With DFT-HSE06, we obtain for an O vacancy with added F near the interface of HfO2/SiO2 on Si(001) (model 2) (0.0 Å into the Si from interface 1, the upper (001) face of Si against SiO2) (remark: one site in one model; a metastable level; this method missed its lab check) a (+1/0) charge transition level above the Si VBM of 1.03 eV and a (0/-1) charge transition level above the Si VBM of 0.61 eV.
With DFT-HSE06, we obtain for a Si dangling bond (backed by three Si, a centre of the Pb family) with N in place of the Si near the interface of Si₂N₂O on Si(001) (d_int = 0.9 Å (in Si, from interface #1)) (remark: one site in one model; this method missed its lab check) a (0/-1) charge transition level above the Si VBM of 0.76 eV.
With DFT-r2SCAN, we obtain for a regular Si-Si bond with added H and F near the interface of SiO2 on Si(001) (model 3) (1.6 Å into the Si from interface 1) (remark: one site in one model; one charge is only metastable; the defect moves or rebonds away from this site; its depth differs with its charge; the same calculation in HSE06 missed its lab check) a (+1/0) charge transition level above the Si VBM of -0.54 eV.
Calculations on the nitrogen vacancy with added fluorine near the interface between Si₃N₄ and (001) silicon (at a depth of 0.3 Å in amorphous Si₃N₄ from interface 1) with HISS (remark: one site in one model; the defect moves or rebonds away from this site; includes a wider rearrangement of the stack; its depth differs with its charge; the same calculation in HSE06 missed its lab check) yield a (+1/0) charge transition level above the Si VBM of 0.81 eV.